* (10$\bar{1}$0)-oriented cinnabar mercury(II) telluride surface (space group P3$_1$21), t$_{film}$ = 6.8 Å: DFT-PBE γ$_{surf}$ 0.2 J/m^2
* (11$\bar{2}$0)-oriented WC-type tantalum(III) nitride surface, t$_{film}$ = 7.3 Å: DFT-PBE (remark: doubtful: it includes the strain energy of another functional's geometry) γ$_{surf}$ 3.3 J/m^2
* (100)-oriented orthorhombic Hf1 O4 Sn1 surface (space group Cmmm), t$_{film}$ = 13.5 Å: DFT (LDA) (remark: doubtful: it includes the strain energy of another functional's geometry) γ$_{surf}$ 1.2 J/m^2
* (11$\bar{2}$0)-oriented rhombohedral ordered GaP$_{0.4}$As$_{0.4}$Sb$_{0.2}$ surface (space group R3m), t$_{film}$ = 6.1 Å: PET-MAD-S 1.6+D3(BJ) (machine-learned potential) γ$_{surf}$ 0.8 J/m^2
* (11$\bar{2}$0)-oriented trigonal As1 Ga2 N1 surface (space group P3m1), t$_{film}$ = 3.6 Å: MACE-MPA-0 (machine-learned potential) γ$_{surf}$ 0.2 J/m^2
* (11$\bar{2}$0)-oriented rhombohedral sodium yttrium tetrafluoride surface (space group R$\bar{3}$m), t$_{film}$ = 7.9 Å: PET-MAD-S 1.6 (machine-learned potential) γ$_{surf}$ 0.6 J/m^2
* (10$\bar{1}$0)-oriented rhombohedral ordered Ba$_2$Hg$_{0.5}$Cd$_{0.5}$Sn surface (space group R$\bar{3}$m), t$_{film}$ = 6.9 Å: PET-MAD-S 1.6 (machine-learned potential) γ$_{surf}$ 0.5 J/m^2
* (11$\bar{2}$0)-oriented trigonal C1 Ge1 Si1 Sn1 surface (space group P3m1), t$_{film}$ = 3.7 Å: DFT-PBE γ$_{surf}$ 0.7 J/m^2